DFT results

We ran r²SCAN on SrAu4In2Al (R-3m) and found that its resistivity times mean free path along worst axis is 53.5 ×10⁻¹⁶ Ω m². When Ga2BaGe2 (Cmcm) is calculated with r²SCAN, the resistivity times mean free path along worst axis is 101 ×10⁻¹⁶ Ω m². We ran r²SCAN on RhSnRuO6 (P42nm) and found that its resistivity times mean free path along worst axis is 104 ×10⁻¹⁶ Ω m² and its spin polarisation of current is 37 %. We ran r²SCAN on AgPt3Ba6 (P21/m) and found that its resistivity times mean free path along worst axis is 67.3 ×10⁻¹⁶ Ω m². When RhSe2 (Pnnm) is calculated with r²SCAN, the resistivity times mean free path along worst axis is 13.4 ×10⁻¹⁶ Ω m². When Rh3Pu2Si (R-3m) is calculated with r²SCAN, the resistivity times mean free path along worst axis is 21.8 ×10⁻¹⁶ Ω m². When Ir2ZrCa (P4/mmm) is calculated with r²SCAN, the resistivity times mean free path along worst axis is 17.5 ×10⁻¹⁶ Ω m². We ran r²SCAN+rVV10 on ZrIn3Se6 (P21/m) and found that its resistivity times mean free path along worst axis is 673 ×10⁻¹⁶ Ω m².